Simulation summary

At the r2SCAN+rVV10 level, Fm-3m NaCl (100) with a F-43m ZnS (110) overlayer shows a work of separation of 0.211 J/m2, a shortest distance across the interface of 2.54 Å and a potential step due to the interface dipole of 0.862 eV.

According to r2SCAN+rVV10, Cc Cu2GeSe3 (010) with a Fm-3m K2O (110) overlayer, lattice match 2 has a work of separation of 1.48 J/m2, a shortest distance across the interface of 1.73 Å and a potential step due to the interface dipole of -2.81 eV.

According to r2SCAN+rVV10, P-3m1 AgScSe2 (10-10) with a P6_3mc ZnO (0001)A overlayer has a work of separation of 1.71 J/m2, a shortest distance across the interface of 1.85 Å and a potential step due to the interface dipole of -0.592 eV.

According to r2SCAN+rVV10, Cm InGa3N4 (010) [wurtzite (11-20)] with a R-3m LiCoO2 (10-14) overlayer has a work of separation of 1.31 J/m2, a shortest distance across the interface of 1.93 Å and a potential step due to the interface dipole of -0.308 eV.

According to r2SCAN+rVV10, P6_3/mmc YSF (10-10) with a Fm-3m Ag (100) overlayer (remark: this method failed a lab check: work of separation) has a work of separation of 0.481 J/m2.

At the r2SCAN+rVV10 level, F-43m GaAs (110) with a P-3m1 SrZn2As2 (10-11) overlayer shows a work of separation of 0.461 J/m2, a shortest distance across the interface of 2.50 Å and a potential step due to the interface dipole of -0.574 eV.

According to r2SCAN+rVV10, Imma MgB7 (011) with a Fm-3m BaF2 (110) overlayer has a work of separation of 0.935 J/m2, a shortest distance across the interface of 1.90 Å and a potential step due to the interface dipole of -1.83 eV.

At the r2SCAN+rVV10 level, 4H SiC(10-10) on Cmcm InBr(010) shows a work of separation of 1.15 J/m2, a shortest distance across the interface of 2.28 Å and a potential step due to the interface dipole of 0.993 eV.

According to r2SCAN+rVV10, Pm-3m Cu3Au (100) with a Cmcm YSi (001) overlayer has a work of separation of 2.59 J/m2, a shortest distance across the interface of 2.31 Å and a Φ(YSi) − Φ(Cu3Au) of -1.39 eV.

At the r2SCAN+rVV10 level, F-43m ZnSe(110) on P42/mnm GeO2(110) shows a work of separation of 0.311 J/m2, a shortest distance across the interface of 2.11 Å and a potential step due to the interface dipole of 0.0304 eV.

At the r2SCAN+rVV10 level, P-31m BaSb2O6 (10-12) with a P6/mmm LaZn5 (10-10) overlayer (remark: this method failed a lab check: work of separation) shows a work of separation of 2.49 J/m2.

According to r2SCAN+rVV10, I-42d CaGeN2 (001) with a Pm-3m HoMg (100) overlayer (remark: this method failed a lab check: work of separation) has a work of separation of 3.45 J/m2.

According to r2SCAN+rVV10, Pm-3m FeCo (110) with a P4_2/mnm IrO2 (100) overlayer has a work of separation of 3.65 J/m2, a shortest distance across the interface of 1.87 Å and a Φ(IrO2) − Φ(FeCo) of 1.29 eV.

According to r2SCAN+rVV10, I4/mcm Ba3SiO5 (112) with a Pnnm CaCl2 (010) overlayer has a work of separation of 0.671 J/m2, a shortest distance across the interface of 2.20 Å and a potential step due to the interface dipole of 2.81 eV.

According to r2SCAN+rVV10, F-43m GaSb (111)A with a Fm-3m Na2Te (111) overlayer has a work of separation of 0.405 J/m2, a shortest distance across the interface of 3.03 Å and a potential step due to the interface dipole of -1.53 eV.

At the r2SCAN+rVV10 level, R-3 CaPdF6 (01-12) with a Fm-3m TiN (100) overlayer (remark: this method failed a lab check: work of separation) shows a work of separation of 3.73 J/m2.

According to r2SCAN+rVV10, P-3m1 CaMg2Sb2(0001) on Fm-3m Cs2GeF6(111) has a work of separation of 0.230 J/m2, a shortest distance across the interface of 2.14 Å and a potential step due to the interface dipole of 1.58 eV.

At the r2SCAN+rVV10 level, I4/mcm Fe2B(101) on P6/mmm NbAu2(11-20) shows a work of separation of 3.71 J/m2, a shortest distance across the interface of 2.28 Å and a Φ(Fe2B) − Φ(NbAu2) of -0.928 eV.

According to r2SCAN+rVV10, P4/mmm MnPt(001) on Cmcm ZrSi2(010), fit 3 has a work of separation of 3.34 J/m2, a shortest distance across the interface of 2.44 Å and a Φ(MnPt) − Φ(ZrSi2) of -1.12 eV.

At the r2SCAN+rVV10 level, P3_121 Te (10-10) with an Immm K2PtS2 (011) overlayer, lattice match 2 shows a work of separation of 0.351 J/m2, a shortest distance across the interface of 3.35 Å and a potential step due to the interface dipole of -1.18 eV.

At the r2SCAN+rVV10 level, F-43m GaAs (111)B with a R-3m PtTe (0001) overlayer (remark: this method failed a lab check: work of separation) shows a work of separation of 0.449 J/m2.

According to r2SCAN+rVV10, P4_2/mnm TiO2 (100) with a P6_3/mmc GaS (0001) overlayer has a work of separation of 0.243 J/m2, a shortest distance across the interface of 3.14 Å and a potential step due to the interface dipole of -0.0527 eV.

At the r2SCAN+rVV10 level, Fm-3m CaS (100) with an Amm2 BaTiO3 (100) overlayer shows a work of separation of 1.78 J/m2, a shortest distance across the interface of 2.43 Å and a potential step due to the interface dipole of 0.354 eV.

According to r2SCAN+rVV10, Pmn2_1 Cu2CdGeS4 (010) with a P-3m1 CaZn2As2 (10-11) overlayer has a work of separation of 0.499 J/m2, a shortest distance across the interface of 2.37 Å and a potential step due to the interface dipole of -0.512 eV.

According to r2SCAN+rVV10, F-43m BAs(110) on P63mc CdSe(11-20) has a work of separation of 0.587 J/m2, a shortest distance across the interface of 2.03 Å and a potential step due to the interface dipole of -0.222 eV.

According to r2SCAN+rVV10, Im-3m Li(100) on I4/m Ti5Se4(110) has a work of separation of 0.967 J/m2, a shortest distance across the interface of 2.42 Å and a Φ(Li) − Φ(Ti5Se4) of -0.523 eV.

According to r2SCAN+rVV10, I4/mcm Nb5Si3 (101) with an I4_1/amd Sn (100) overlayer has a work of separation of 2.55 J/m2, a shortest distance across the interface of 2.85 Å and a Φ(Sn) − Φ(Nb5Si3) of 0.495 eV.

At the r2SCAN+rVV10 level, Fm-3m MgO (100) with a R-3m CuGaO2 (01-12) overlayer shows a work of separation of 1.54 J/m2, a shortest distance across the interface of 1.98 Å and a potential step due to the interface dipole of 1.78 eV.

At the r2SCAN+rVV10 level, P-3m1 CaCd2As2 (0001) with a Pm-3m K3OI (100) overlayer shows a work of separation of 1.02 J/m2, a shortest distance across the interface of 2.21 Å and a potential step due to the interface dipole of -2.32 eV.

According to r2SCAN+rVV10, P6_3/mmc AuSn (10-10) with a P6_3/mmc Mg (0001) overlayer has a work of separation of 1.52 J/m2, a shortest distance across the interface of 2.60 Å and a Φ(Mg) − Φ(AuSn) of -0.488 eV.

According to r2SCAN+rVV10, Pm-3m LaAlO3(110) on I-43d Bi4Si3O12(110) has a work of separation of 1.36 J/m2, a shortest distance across the interface of 1.88 Å and a potential step due to the interface dipole of 0.801 eV.

According to r2SCAN+rVV10, P-6m2 WC (10-10) with a Pm-3m NbO (100) overlayer has a work of separation of 6.65 J/m2, a shortest distance across the interface of 2.23 Å and a Φ(NbO) − Φ(WC) of -2.44 eV.